Calculated properties

| crystal | space group | system | method | gaps to the conduction edge at other points (X) [eV] |
|---|---|---|---|---|
| MgZnTe (Mg content 88.9%) | F-43m, #216 | random solid solution | hybrid DFT (HSE06) | 3.48 |